Computed values

Calculations on a Mo atom (in a molecule with no bond to the surface; bonded to 6 C) of intact adsorbed Mo(CO)6 on amorphous SiO2 with a surface OH density of 4.1 nm⁻² (coverage = 0.69/nm2) with r²SCAN+rVV10 (remark: one small patch, and a learned potential made the glass; the surface is metastable, as it has a lower form) yield a shortest bond length Mo-C of 2.00 Å, a longest bond length Mo-C of 2.09 Å and a height above the adsorbate-free surface's top heavy atom of 0.7 Å.